Formula  Space group  Method  Result  measured
tetragonal calcium tungstate (CaWO$_4$)  #88  r2SCAN  electronic permittivity 3.61; ionic permittivity 6.73; refractive index 1.90; birefringence 0.011; reflectance below the gap 0.096; electronic polarisability 8.65 Å³ per formula unit  electronic permittivity 3.65 (scheelite, in the basal plane), refractive index 1.918 (scheelite, at 589 nm), size of the birefringence 0.016 (scheelite, single crystal, at 589 nm)
triclinic Cl$_{10}$CoGd$_6$  #2  r2SCAN+rVV10 and HSE06  electronic permittivity 4.90; ionic permittivity 3.70; refractive index 2.21; birefringence 0.275; reflectance below the gap 0.143; electronic polarisability 63.1 Å³ per formula unit  -
cubic Cr$_4$CuGaS$_8$  #216  r2SCAN and HSE06  electronic permittivity 8.16; ionic permittivity 2.17; refractive index 2.86; birefringence 0.000; reflectance below the gap 0.232; electronic polarisability 41.3 Å³ per formula unit  -
triclinic F$_6$SrV  #2  HSE06  electronic permittivity 2.50; refractive index 1.58; birefringence 0.049; reflectance below the gap 0.051; electronic polarisability 7.97 Å³ per formula unit  -